{"formula": "AlN", "sg": "P63mc", "case": "cleavage through a sheet of interstitial Fe in the (10-10) plane, wurtzite structure, 1.62 Fe per nm² or 1 per 4 primitive cells of the plane, neutral cell, cut between atomic planes 1.79 Å apart, with Al and N outermost on both sides", "xc": "r2SCAN+rVV10 on r2SCAN geometries", "remark": "not checked against measurements", "rigid ΔW_sep per Fe atom (doped minus pure crystal) [eV]": -3.26, "maximum traction under rigid separation (estimated at the r2SCAN peak-traction opening) [GPa]": 37.8, "relative change in peak traction compared with the pure crystal, estimated at the r2SCAN peak opening [%]": -16.5}